First-principles data

We ran HSE06 on Cr on Si's site in 4H-SiC [P63mc] (in its lowest form at each charge) (remark: not checked against measurements) and found that its change in charged-state formation energy at EF = VBM, q = +1, hydrostatic ΔV/V = -1.5% is 23 meV, its change in charged-state formation energy at EF = VBM, q = +1, hydrostatic ΔV/V = +1.5% is -23 meV, its change in defect formation energy at -2% biaxial strain in the (001) plane for charge state +1, with the Fermi level at the VBM is 126 meV and its formation energy at -1% strain under [100] uniaxial stress relative to the unstrained crystal, charge state +1, energetically most favourable orientation, Fermi level at the valence band maximum is 69 meV.

We ran HSE06 on Ge on Si's site next to a vacancy of Si in diamond cubic Si [Fd-3m] (in its lowest form at each charge) and found that its change in charged-state formation energy at EF = VBM, q = +1, hydrostatic ΔV/V = -1.5% is -88 meV, its change in charged-state formation energy at EF = VBM, q = +1, hydrostatic ΔV/V = +1.5% is 52 meV, its change in defect formation energy at +2% biaxial strain in the (001) plane, most favorable orientation, charge state +1, Fermi level at the VBM is 140 meV and its formation energy at -1% strain under [110] uniaxial stress relative to the unstrained crystal, charge state +1, energetically most favourable orientation, Fermi level at the valence band maximum is -59 meV.

When In on Ru's site in B2 RuAl [Pm-3m] is calculated with PBEsol (remark: not checked against measurements), the change in defect formation energy at -1.5% volumetric strain under hydrostatic deformation is 159 meV, the change in defect formation energy at +1.5% volumetric strain under hydrostatic deformation is -157 meV, the strain-induced change in formation energy, (001) biaxial strain of -2% is 224 meV, the strain-induced change in formation energy, (001) biaxial strain of +2% is -211 meV, the formation energy relative to the unstrained crystal at -1% strain under [100] uniaxial stress is 38 meV and the formation energy relative to the unstrained crystal at +1% strain under [100] uniaxial stress is -37 meV.

When Au at an interstitial site (Au_i) in wurtzite gallium(III) nitride [P63mc] (energetically preferred configuration in each charge state) is calculated with HSE06 (remark: not checked against measurements), the change in charged-state formation energy at EF = VBM, q = +2, hydrostatic ΔV/V = -1.5% is 468 meV, the change in charged-state formation energy at EF = VBM, q = +2, hydrostatic ΔV/V = +1.5% is -453 meV, the change in defect formation energy at +2% biaxial strain in the (001) plane for charge state +2, with the Fermi level at the VBM is -814 meV and the formation energy at +1% strain under [100] uniaxial stress relative to the unstrained crystal, charge state +2, energetically most favourable orientation, Fermi level at the valence band maximum is -133 meV.